Calculated properties

At the DFT-r2SCAN level, PbLi2Na2O4 (space group C2/m, no. 12) shows a hole effective mass mh* normal to the (001) plane of 2.1 m0, a mh* (∥ b) of 3.6 m0 and an a-axis hole mass mh,a of 18 m0.

At the r²SCAN+rVV10 level, Tl2TeS8 (space group P-1) shows a mh* (3° from a) of 0.35 m0, a hole effective mass at 8° from the normal to the ac plane of 0.82 m0 and a hole effective mass at 9° from the normal to the ab plane of 6.5 m0.

At the r²SCAN+U level, SnFe2BiO6 (space group P1, no. 1) shows a mh* at 3° from [101] of 5.9 m0 and a mh* at 18° from [11−1] of 14 m0.

At the r²SCAN+rVV10 level, Tl4S3 (space group P21/c, no. 14) shows a mh* (∥ b) of 0.69 m0, a mh* at 11° from [10−1] of 0.92 m0 and a mh* at 13° from [101] of 2.2 m0.

At the DFT-r2SCAN level, Np4Na3O12 (space group C2/c, no. 15) shows a mh* (∥ b) of 9.9 m0 and a mh* (8° from a) of 49 m0.

At the DFT-r2SCAN level, PaLaGe2O8 (space group I-4m2, no. 119) shows a mh* (ab plane) of 0.74 m0 and a hole effective mass along the c axis of 7.7 m0.

According to r²SCAN+rVV10, C22H32CdN12O10 (space group P-1, no. 2) has a mh* at 12° from [111] of 7.6 m0, a mh* at 4° from [01−1] of 12 m0 and a mh* (19° from a) of 31 m0.

At the DFT-r2SCAN level, Cu3SrO4 (space group Cmmm, no. 65) shows an a-axis hole mass mh,a of 0.59 m0 and a mh* (∥ b) of 0.86 m0.

At the DFT-r2SCAN level, PbTiO3 (space group P21/m) shows a mh* at 14° from [10−1] of 1.6 m0, a mh* (∥ b) of 3.1 m0 and a mh* at 19° from [101] of 4.1 m0.

According to DFT-r2SCAN, SrLi2KH5 (space group P4/mmm, no. 123) has a mh* (ab plane) of 0.38 m0 and a hole effective mass along the c axis of 3.5 m0.

According to r²SCAN+rVV10, C18H8N2 (space group P21/c) has a mh* at 18° from [101] of 3.7 m0, a mh* (28° from a) of 12 m0 and a mh* (∥ b) of 38 m0.

According to r²SCAN+rVV10, RbIn2TaBr8 (space group P2/m) has a hole effective mass along the c axis of 0.24 m0, a mh* (∥ b) of 0.58 m0 and an effective mass of holes normal to the (100) plane of 10 m0.

At the DFT-r2SCAN level, CsBa2ReO6 (space group R-3) shows a mh* (ab plane) of 2.6 m0 and a hole effective mass along the c axis of 4.1 m0.

At the r²SCAN+rVV10 level, HgCl2 (space group Pnma) shows a mh* (∥ b) of 1.2 m0, a hole effective mass along the c axis of 1.4 m0 and an a-axis hole mass mh,a of 5.0 m0.

At the DFT-r2SCAN level, SrTe3O8 (space group C2/c, no. 15) shows a mh* (10° from a) of 0.76 m0, a mh* (∥ b) of 3.4 m0 and a hole effective mass at 10° from the normal to the ab plane of 3.8 m0.

According to DFT-r2SCAN, HgCa2LiF8 (space group P-1, no. 2) has a hole effective mass at 9° from the normal to the ac plane of 4.8 m0, a m* of holes at 16° from the c-axis of 7.0 m0 and a mh* (15° from a) of 15 m0.